Calculated properties

TiWC (space group Cm) was studied in DFT (LDA) (remark: doubtful: it includes the strain energy of another functional's geometry), where its E_form equals -0.52 eV atom⁻¹.
Within DFT-PBEsol, CsScO₂ (space group P4/nmm) is found to have an E_form of -2.76 eV atom⁻¹.
MgYPdRh (space group F4̄3m) was studied in SG4, where its E_form equals -0.67 eV atom⁻¹.
Within SevenNet-l3i5 (machine-learned potential), Pb₂AlTaO₆ (space group Fm3̄m) is found to have an E_form of -2.21 eV atom⁻¹.
Within vdW-DF-C09, KLiCu₂Br₄ (space group I222) is found to have an E_form of -1.18 eV atom⁻¹.
Within rev-vdW-DF2, Sr₂Ca₂Sb₂S (space group I4/mmm) is found to have an E_form of -1.41 eV atom⁻¹.
Within WC, tetragonal yttrium orthoniobate (remark: doubtful: it includes the strain energy of another functional's geometry) is found to have an E_form of -3.33 eV atom⁻¹.
Within optB88-vdW, LaAuSeTe (space group R3̄m) (remark: doubtful: it includes the strain energy of another functional's geometry) is found to have an E_form of -1.16 eV atom⁻¹.
Within LAK, Sn₂Si₃ (space group Cm) (remark: doubtful: it includes the strain energy of another functional's geometry) is found to have an E_form of 0.19 eV atom⁻¹.
Cs₃KRb₂Au₃Br₃ (space group Cm) was studied in DFT-r2SCAN, where its E_form equals -1.18 eV atom⁻¹.
Sc₂TiGa (space group P4/mmm) was studied in r²SCAN+SOC, where its E_form equals -0.29 eV atom⁻¹.
Mn₂AlSi₂ (space group P3̄m1) was studied in DFT-HSE06 (remark: not the ground state), where its E_form equals 0.16 eV atom⁻¹.
Within DFT-r2SCAN, V₄CuGa (space group Cmmm) is found to have an E_form of -0.02 eV atom⁻¹.
Within optB88-vdW, Ti₂RhSi₂ (space group P4/mbm) is found to have an E_form of -0.81 eV atom⁻¹.
Within SG4, ScTaAu8 (space group P4/m) is found to have an E_form of -0.32 eV atom⁻¹.
CsH2As (space group C2) was studied in RPA@r²SCAN, where its E_form equals -0.30 eV atom⁻¹.
CaPdZn₆ (space group P4/mmm) was studied in r²SCAN+rVV10+SOC, where its E_form equals -0.21 eV atom⁻¹.
Within rVV10, ZrPtSe₃Te (space group P3m1) is found to have an E_form of -0.81 eV atom⁻¹.
VNiAs (space group P6̄2m) was studied in DFT-PBEsol, where its E_form equals -0.45 eV atom⁻¹.
Within optB88-vdW, TiNbMo2 (space group Fm-3m) (remark: doubtful: it includes the strain energy of another functional's geometry) is found to have an E_form of -0.11 eV atom⁻¹.
Within vdW-DF3-opt1, eta-Hf3N2 (space group R-3m) is found to have an E_form of -1.69 eV atom⁻¹.
LuRuIn₅ (space group P4/mmm) was studied in DFT-PBEsol, where its E_form equals -0.26 eV atom⁻¹.
ScTi₅ (space group P6̄2m) was studied in DFT-PBEsol, where its E_form equals 0.03 eV atom⁻¹.
La₄IrIn₃ (space group Pmm2) was studied in DFT-r2SCAN, where its E_form equals -0.63 eV atom⁻¹.
Cd₃Ga₃Sb₃Se₂S (space group Cm) was studied in DFT-PBEsol (remark: doubtful: it relaxed to a cell whose proportions differ from the given one's by over 8%), where its E_form equals -0.35 eV atom⁻¹.
Within PBEsol+D3, AuIn2AsTe2 (space group I-4m2) is found to have an E_form of -0.08 eV atom⁻¹.
Within AM05, Zr₂Co₂Ag (space group Immm) (remark: doubtful: it includes the strain energy of another functional's geometry) is found to have an E_form of -0.20 eV atom⁻¹.
Al₂Tl₂SSe₃ (space group P3m1) was studied in DFT-r2SCAN, where its E_form equals -0.83 eV atom⁻¹.
Rb₃LaCl₆ (space group C2/m) was studied in optB88-vdW, where its E_form equals -2.42 eV atom⁻¹.
Within DFT-HSE06, Y2TiRh3 (space group P4/mmm) (remark: doubtful: it includes the strain energy of another functional's geometry) is found to have an E_form of -0.95 eV atom⁻¹.
Within DFT-r2SCAN, ScInF₄ (space group C2/c) is found to have an E_form of -3.45 eV atom⁻¹.
Within DFT-PBEsol, TaPd₂Cu (space group I4/mmm) is found to have an E_form of -0.35 eV atom⁻¹.